First-principles data

Bis(ethylcyclopentadienyl)ruthenium adsorbed on a full inhibitor layer of aniline (bound by aniline → C6H6N* + ½ H2; 2.4 per nm²), less one molecule per cell, on clean (110) facet of Ta (slab cell with a surface area of 1.23 nm²) was studied in optB88-vdW//r2SCAN+rVV10 (remark: not checked against measurements), where its adsorption energy of the intact molecule, negative when bound equals -2.18 eV.
Within optB88-vdW//r2SCAN+rVV10, tetrakis(dimethylamido)hafnium adsorbed on a full inhibitor layer of imidazole (bound by imidazole → C3H3N2* + ½ H2; 6.1 per nm²), less one molecule per cell, on bare W(110) (1.48 nm² cell) (remark: not checked against measurements; the inhibitors move aside, over an unknown barrier) is found to have an adsorption energy of the intact molecule, negative when bound of -1.28 eV.
Within ωB97M-V//r2SCAN+rVV10, H2 adsorbed on Ru(chd)(CO)2*-decorated amorphous Al2O3 (7.2 OH per nm²), made by Ru(chd)(CO)3 → Ru(chd)(CO)2* + CO (slab cell with a surface area of 1.11 nm²) (remark: not checked against measurements; one patch of a glass that a learned potential made; the slab has a lower form) is found to have an adsorption energy of the intact molecule, negative when bound of -0.13 eV.
Bis(cyclopentadienyl)cobalt adsorbed on a full inhibitor layer of acetic acid (bound by AcOH → C2H3O2* + ½ H2; 7.6 per nm²) on clean (0001) facet of Ru (slab cell with a surface area of 1.57 nm²) was studied in optB88-vdW//r2SCAN+rVV10 (remark: not checked against measurements), where its adsorption energy of the intact molecule, negative when bound equals -0.45 eV.
Within RPBE//r2SCAN+rVV10, tris(acetylacetonato)ruthenium adsorbed on clean (111) facet of Cu (slab cell with a surface area of 1.48 nm²) (remark: not checked against measurements; a lower, reacted state exists) is found to have an adsorption energy of the intact molecule, negative when bound of 2.64 eV.
HfCl4 adsorbed on a full inhibitor layer of (dimethylamino)trimethylsilane (bound by SiMe3(NMe2) + H* → SiC3H9* + C2H7N; 3.1 per nm²), less one molecule per cell, on hydroxylated m-HfO2(-111) (2.3 terminal OH/nm², 2.3 bridging OH/nm²) (slab cell with a surface area of 1.31 nm²) was studied in ωB97M-V//r2SCAN+rVV10 (remark: not checked against measurements; the reference layer relaxed to a lower form), where its adsorption energy of the intact molecule, negative when bound equals -2.75 eV.
MoO2Cl2 adsorbed on a full inhibitor layer of butanethiol (bound by BuSH + OH* → C4H9S* + H2O; 5.8 per nm²) on hydroxylated (0001) surface of hexagonal La2O3 with 10.0 OH groups per nm² (slab cell with a surface area of 1.20 nm²) was studied in optB88-vdW//r2SCAN+rVV10 (remark: not checked against measurements; the slab has a lower form; the surface has many forms, and lower ones may exist), where its adsorption energy of the intact molecule, negative when bound equals -0.38 eV.
MoO2Cl2 adsorbed on a full inhibitor layer of acetic acid (bound by AcOH + OH* → C2H3O2* + H2O; 4.1 per nm²) on a-MoO3 surface (4.1 OH nm⁻²) representing the native oxide of molybdenum (slab cell with a surface area of 1.46 nm²) was studied in rev-vdW-DF2//r2SCAN+rVV10 (remark: not checked against measurements; a structure isn't fully relaxed; one patch of a glass that a learned potential made; the reference layer relaxed to a lower form), where its adsorption energy of the intact molecule, negative when bound equals -0.60 eV.
Within rev-vdW-DF2//r2SCAN+rVV10, bis(1-dimethylamino-2-propoxo)nickel adsorbed on a full inhibitor layer of (dimethylamino)trimethylsilane (bound by SiMe3(NMe2) + H* → SiC3H9* + C2H7N; 2.8 per nm²) on OH-terminated amorphous SiO2 (4.1 OH nm⁻²) (slab cell with a surface area of 1.45 nm²) (remark: not checked against measurements; crowded by its periodic images; one patch of a glass that a learned potential made; the slab has a lower form) is found to have an adsorption energy of the intact molecule, negative when bound of -0.56 eV.
MoO2Cl2 adsorbed on a full inhibitor layer of butanal (bound by butanal → C4H7O* + ½ H2; 5.4 per nm²), less one molecule per cell, on clean (111) facet of Pt (slab cell with a surface area of 1.67 nm²) was studied in optB88-vdW//r2SCAN+rVV10 (remark: not checked against measurements; it binds more strongly between the inhibitors; the reference layer relaxed to a lower form), where its adsorption energy of the intact molecule, negative when bound equals -0.54 eV.
Within r2SCAN+rVV10, (1,3-cyclohexadiene)(p-cymene)ruthenium adsorbed on a full inhibitor layer of acetic acid (bound by AcOH → C2H3O2* + ½ H2; 5.6 per nm²) on pristine TiN(100) (slab cell with a surface area of 1.78 nm²) (remark: not checked against measurements) is found to have an adsorption energy of the intact molecule, negative when bound of -0.68 eV.
Within optB88-vdW//r2SCAN+rVV10, tetrakis(tert-butoxo)hafnium adsorbed on 4H-SiC(0001) slab with every top-layer silicon atom terminated by one OH group (slab cell with a surface area of 1.80 nm²) (remark: not checked against measurements; on the hexagonally stacked one of this polytype's two terraces) is found to have an adsorption energy of the intact molecule, negative when bound of -1.11 eV.